Calculated properties

We ran anisotropic Eliashberg theory in PBEsol on Au1 Sb1 Sr1 [P-6m2] and found that its superconducting critical temperature Tc (anisotropic Migdal–Eliashberg) is 0.0 K.
When Au3 Ga8 Sr2 [I4/mmm] is calculated with r2SCAN+rVV10, the signed spin polarisation of the current (majority +, minority −) is 0.0 %, the rms electron velocity at the Fermi level is 8.87 10⁵ m/s, the lowest plasma frequency ωp along any direction is 3.32 eV, the resistivity scaling figure of merit ρ0 × λ is 15.6 10⁻¹⁶ Ω m², the ρ0λ along the optimal transport axis is 12.0 10⁻¹⁶ Ω m² and the resistivity–mean free path product along the least favorable axis is 38.5 10⁻¹⁶ Ω m².